tetragonal Hf5Ag (space group P4/mmm, #123) was studied in HSE, where its calculated band-gap energy equals 0.0 eV. triclinic ordered Si1.5Ge0.5N2O (space group P1, #1) was studied in HSE, where its calculated band-gap energy equals 5.8 eV. Within GW (G0W0@r2SCAN), monoclinic NaIn2GaBr4 (space group P2/m, #10) is found to have a calculated band-gap energy of 2.4 eV. GaN was studied in HSE, where its calculated band-gap energy equals 3.2 eV. In the lab, GaN (P63mc) shows a band gap of 3.4 eV (wurtzite, at Γ).